DFT results

optB86b-vdW gives orthorhombic ScSe₂S (Cmcm, no. 63) a mass per unit volume of 4.86 g/cm3, a signed distance to the hull of all other phases (positive above) of 56 meV per atom and a Fermi-level density of states of 0.15 per eV per atom.
r²SCAN predicts that monoclinic ZrV₁₅P₆₄ (C2, no. 5) has a mass per unit volume of 3.52 g/cm3, a signed distance to the hull of all other phases (positive above) of 17 meV per atom and an energy of cohesion of 4.10 eV atom⁻¹.
Experimentally, Ca3Nb2O8 (phase not stated) has a density of 4.23 g/cm³. r²SCAN predicts that Ca3Nb2O8 (R-3m) has a mass per unit volume of 3.69 g/cm3, a signed distance to the hull of all other phases (positive above) of 78 meV per atom and an energy of cohesion of 6.37 eV atom⁻¹.
r²SCAN gives LaNi4Cu (P-6m2) a mass per unit volume of 8.51 g/cm3, a signed distance to the hull of all other phases (positive above) of 2 meV per atom, an energy of cohesion of 4.63 eV atom⁻¹ and a Fermi-level density of states of 0.74 per eV per atom.
r²SCAN+U gives monoclinic Sr₂FeTaO₆ (P2₁/c, no. 14) a mass per unit volume of 6.73 g/cm3 and a signed distance to the hull of all other phases (positive above) of -48 meV per atom.
As measured, Tl2HgSnSe4 (I-42m) has a density of 7.7871 g/cm³ (tetragonal, X-ray density). r²SCAN+rVV10 predicts that tetragonal Tl₂HgSnSe₄ (I4̄2m, no. 121) has a mass per unit volume of 7.73 g/cm3, a signed distance to the hull of all other phases (positive above) of -13 meV per atom and an energy of cohesion of 2.88 eV atom⁻¹.
r²SCAN gives monoclinic Ag₂IrO₄ (C2/m, no. 12) a mass per unit volume of 8.80 g/cm3, a signed distance to the hull of all other phases (positive above) of 2 meV per atom, an energy of cohesion of 3.96 eV atom⁻¹ and a Fermi-level density of states of 0.44 per eV per atom.
r²SCAN predicts that orthorhombic Cu₂MgSiSeS₃ (Pmn2₁, no. 31) has a mass per unit volume of 3.79 g/cm3, a signed distance to the hull of all other phases (positive above) of 12 meV per atom and an energy of cohesion of 3.99 eV atom⁻¹.